Computed values

According to HSE, a Cu–C defect pair (Cuᵢ–C_O) in alpha-quartz silicon(IV) oxide (P3₂21) (most stable configuration of each charge state) (remark: the supercell may bias an open shell's anisotropy; not checked against measurements) has a lowest eigenvalue of the elastic dipole tensor in charge state 0 (positive for lattice expansion) of 2.6 eV, a P2 (q = 0), elastic dipole tensor eigenvalue with P1 ≤ P2 ≤ P3 (positive for expansion) of 3.9 eV and a maximum eigenvalue of the elastic dipole tensor Pij for q = 0 (positive = expansive) of 9.5 eV. According to DD-r²SCAN, a Ta–La defect pair (Ta_Hf–La_Hf) in baddeleyite-type hafnium(IV) oxide (most stable configuration of each charge state) (remark: the supercell may bias an open shell's anisotropy; not checked against measurements) has a lowest principal value of the defect elastic dipole, q = +1, Fermi energy at the valence-band maximum (expansion positive) of 6.5 eV, a middle eigenvalue of the elastic dipole tensor, charge state +1, EF at the valence band maximum (positive for lattice expansion) of 15.3 eV and an elastic dipole tensor, max. principal value (q = +1, EF at VBM, > 0 for expansion) of 23.5 eV.